Simulation summary

MACE-MPA-0 (machine-learned potential) predicts that NbPt2 in Immm has a shear modulus (Hill average) of 100.1 GPa, a Young's modulus (Hill average) of 264.3 GPa, a Poisson's ratio (Hill average) of 0.321, a longitudinal speed of sound in a polycrystal of 4.805 km/s, a transverse speed of sound in a polycrystal of 2.469 km/s and an elastic Debye temperature of 324.8 K.
HSE12s gives BaSeF6 in C2 an onset of strong absorption (10 per μm) of 5.950 eV, a reflectance at 589 nm of 7.096 %, a refractive index at 589 nm of 1.726, an extinction coefficient at 589 nm of 0.000, a refractive index at 193 nm of 1.938 and an extinction coefficient at 193 nm of 1.018.
EAM (force field) gives Pt3Au7 in Amm2 a volume of 16 Å³/atom.
LDA predicts that Ni5AlAs in P4/mmm has a formation energy of -0.4 eV/atom.
PBEsol predicts that Fe2Pt3Al in Cmmm (no spin) has a lattice constant a of 3.771 Å, a lattice constant b of 11.36 Å, a lattice constant c of 7.341 Å, a density of 15.30 g/cm³ and a mean distance to the nearest neighbour of 2.593 Å.
sX-LDA gives BiAs2InSe2Te4 in Pm (+3% biaxial strain in the (001) plane, other dimensions held) a computed band gap of 0.4 eV.
rev-vdW-DF2 predicts that Si7C6Ge in R3m (at 1 GPa) (remark: doubtful: the cell's symmetry or starting geometry may have kept it from a lower structure) has a density of states within about 0.4 eV of the Fermi level of 0.131 states/eV per atom.
HSE06 gives Sc2FeAl4Sn2 in I4/mmm (remark: without LO-TO splitting) a highest zone-center phonon of 419 cm-1.
MACE-MPA-0 (machine-learned potential) predicts that ZrSn2O6 in P-31m has an elastic constant C44 of 121.7 GPa, a Poisson's ratio (Hill average) of 0.287, a longitudinal speed of sound in a polycrystal of 6.948 km/s, a transverse speed of sound in a polycrystal of 3.797 km/s and an elastic Debye temperature of 540.1 K.
optB86b-vdW gives Y5HfN6 in C2/m a computed band gap of 0.0 eV.
PET-OMat-S (machine-learned potential) predicts that Cu2PbTe3 in Imm2 (at 2 GPa) has a shear modulus (Hill average) of 10.31 GPa, a Young's modulus (Hill average) of 29.05 GPa, a Poisson's ratio (Hill average) of 0.409, a longitudinal speed of sound in a polycrystal of 3.128 km/s, a transverse speed of sound in a polycrystal of 1.230 km/s and an elastic Debye temperature of 134.9 K.
r2SCAN-L predicts that Ti3N in P6322 (remark: doubtful: the average over energy may be far from the value at the Fermi level itself, and can even change the other way) has a density of states within about 0.2 eV of the Fermi level of 0.543 states/eV per atom.